- hydroxylated monoclinic HfO2(-111), with 2.3 terminal OH and 2.3 bridging OH per nm², reaction MoO2Cl2 → MoO2Cl* + Cl* at a full inhibitor layer of butanethiol (bound by BuSH + OH* → C4H9S* + H2O; 3.8 per nm²), less one molecule per cell,, 1.31 nm² cell: rev-vdW-DF2//r2SCAN+rVV10 (remark: not checked against measurements; in the adsorbed product the ligand only bridges to the surface) adsorbed-product state energy with respect to the isolated reactants -1.55 eV
- clean TiN (100) facet, reaction C4H7O2* → C4H7O* + O* at a full inhibitor layer of butanoic acid (bound by nPrCOOH → C4H7O2* + ½ H2; 5.6 per nm²), 1.78 nm² periodic slab model: RPBE//r2SCAN+rVV10 (remark: r2SCAN+rVV10 missed its lab check on layers' densities and losses; the products may lie far above their lowest places) ΔE_rxn to the adsorbed products 2.34 eV
- bare ruthenium(0001), reaction CCTBA → CCTBA* (between the inhibitors; CCTBA = dicobalt hexacarbonyl tert-butylacetylene) at a full inhibitor layer of (dimethylamino)trimethylsilane (bound by SiMe3(NMe2) → SiC5H14N* + ½ H2; 1.9 per nm²), 1.57 nm² periodic slab model: rev-vdW-DF2//r2SCAN+rVV10 (remark: not checked against measurements; other bonds change too; the inhibitors move aside, over an unknown barrier) adsorbed-product state energy with respect to the isolated reactants -3.17 eV
- amorphous SiO2 with 4.1 OH per nm², reaction [C7H5O2]* + HfCl4 → Cl* + [C7H5O2]HfCl3 at a full inhibitor layer of benzoic acid (bound by PhCOOH + OH* → C7H5O2* + H2O; 3.4 per nm²), less one molecule per cell,, 1.45 nm² cell: optB88-vdW//r2SCAN+rVV10 (remark: not checked against measurements; one patch of a glass that a learned potential made; the slab has a lower form) ΔE_rxn (separated reactants → separated products) 0.67 eV
- bare tungsten(110), reaction Hf(NMe2)4 → C8H23HfN4* + H* (by C-H scission; Hf(NMe2)4 = tetrakis(dimethylamido)hafnium) at a full inhibitor layer of butanethiol (bound by BuSH → C4H9S* + ½ H2; 6.1 per nm²), less one molecule per cell,, 1.48 nm² periodic slab model: rev-vdW-DF2//r2SCAN+rVV10 (remark: not checked against measurements; a product has no bond to the surface, and might desorb; the reference layer relaxed to a lower form) adsorbed-product state energy with respect to the isolated reactants 0.52 eV
- bare copper(111), reaction [C3H7O]* + Hf(NMe2)4 → NMe2* + [C3H7O]Hf(NMe2)3 (Hf(NMe2)4 = tetrakis(dimethylamido)hafnium) at a full inhibitor layer of isopropanol (bound by iPrOH → C3H7O* + ½ H2; 3.4 per nm²), less one molecule per cell,, 1.48 nm² periodic slab model: rev-vdW-DF2//r2SCAN+rVV10 (remark: not checked against measurements) adsorbed-product state energy with respect to the isolated reactants -0.90 eV, ΔE_rxn (separated reactants → separated products) 0.02 eV